First-principles data

[r²SCAN+rVV10] CdSc2S4 (Fd-3m): formation energy per atom = -1.83 eV/atom
[HLE17] BaGa4Se7 (BGSe) (Pc), r2SCAN+rVV10 optimized structure: calculated direct band gap = 2.15 eV [measured: band gap 2.64 eV]
[an optimally tuned hybrid with spin-orbit coupling] Ba2O15P5Rb (Pc), r²SCAN-relaxed geometry: calculated energy gap = 9.31 eV
[r²SCAN+D4] Li2PbGeS4 (I-42m): formation energy per atom = -0.96 eV/atom
[AM05] Pt (platinum): Pt spin moment = 0.00 Bohr magnetons
[revTPSS] Cs2Hg3S4 (Ibam): formation energy per atom = -0.62 eV/atom
[r²SCAN+rVV10, corrected for spin-orbit coupling] pyrochlore KO6Os2: formation energy per atom = -1.34 eV/atom
[PBE+D3] EuGeKS4 (P2_1): formation energy per atom = -1.19 eV/atom